r²SCAN gives B2 Re1 Y1 in Pnma (wavelength: 633, thickness: 10) a R at 633 nm of 52 %, a −ε′/ε″ (633 nm) of 0.00, a CIELAB lightness of 76, an a* of 2, a colour coordinate b* of 3 and a chroma C* of 3.
GGA-PBEsol gives Ba2 Cl1 Rb1 Si2 in Cmmm (wavelength: 633, thickness: 10) a R at 633 nm of 31 %, a −ε′/ε″ (633 nm) of 0.00, a CIELAB lightness of 63, an a* of 1, a colour coordinate b* of -8 and a chroma C* of 8.
r²SCAN predicts that Li1 Nb1 S4 Ta1 in P2/m (wavelength: 633, thickness: 10) has a R at 633 nm of 52 %, a −ε′/ε″ (633 nm) of 0.65, a CIELAB lightness of 71, an a* of 1, a colour coordinate b* of 33 and a chroma C* of 33.
r²SCAN gives Hg1 Sr1 in Pm-3m a R at 633 nm of 71 %, a T$_{vis}$ (daylight, 10 nm thick film) of 48 % and a difference in reflectivity between polarization directions at a wavelength of 633 nm of 0 points.
r²SCAN gives Ir1 K1 O3 in Cmcm (wavelength: 633, thickness: 10) a R at 633 nm of 14 %, a −ε′/ε″ (633 nm) of 0.00, a CIELAB lightness of 54, an a* of -9, a colour coordinate b* of -11 and a chroma C* of 14.